DFT results

TaPtSe4 in C2/m; rev-vdW-DF2; V/N 22.9 Å³ per atom
MoReS2Se2 in P-6m2, +1.5% uniaxial strain along [11-20]; optB88-vdW; V/N 19.5 Å³ per atom